Simulation summary

| crystal | space group | method | remark | result |
|---|---|---|---|---|
| tetragonal Au1 Ir1 Mg2 | P4/mmm | r²SCAN | - | nearest-neighbour bond length d(Mg–Ir) 2.69 Å; nearest-neighbour bond length d(Mg–Au) 2.80 Å |
| tetragonal Ga1 La1 Pt2 Si1 | P4/nmm | r²SCAN | - | unscreened free-carrier plasma energy ħω_p 4.66 eV; smallest principal value of unscreened ħω_p 2.77 eV; first (lowest) plasmon energy 14.55 eV; Q_LSP (−ε′/ε″) at 633 nm 0.26; total solar absorptance of an opaque surface 40 %; daylight transmission at 10 nm thickness 37 % |
| tetragonal Al1 Rh9 V2 | P4/mmm | r²SCAN | metallic, and in good metals electrons carry most of the heat | Pugh's ductility index (B/G) 1.84; longitudinal wave speed c_L 6.47 km/s; sound velocity v_T (shear mode) 3.63 km/s; mean acoustic wave velocity 4.04 km/s; Θ_D 505 K; minimum lattice contribution to the thermal conductivity 1.3 W m-1 K-1 |
| cubic BaBiO3 | Fm-3m | r²SCAN | - | n(O 2p) per atom summed over filled states 5.1; band center ε_2p − E_F of occupied O states -3.26 eV |
| Ca4CoO6 | R-3c | HSE | - | calculated minimum direct band gap 3.03 eV |
| La3Ga2Si2 | C2/m | r²SCAN | metallic, and in good metals electrons carry most of the heat | Pugh's ductility index (B/G) 1.53; longitudinal wave speed c_L 4.35 km/s; sound velocity v_T (shear mode) 2.57 km/s; mean acoustic wave velocity 2.85 km/s; Θ_D 291 K; minimum lattice contribution to the thermal conductivity 0.62 W m-1 K-1 |
| tetragonal Ga4 In1 Ir1 La1 | P4/mmm | r²SCAN | - | color coordinate L* 76; a* (CIELAB colour) 7; yellowness (b*) 0.00; CIELAB chroma 7 |
| monoclinic Ag7 Ga2 In2 | C2/m | r²SCAN | - | ρλ figure of merit along the worst transport axis 16.6 ×10⁻¹⁶ Ω m² |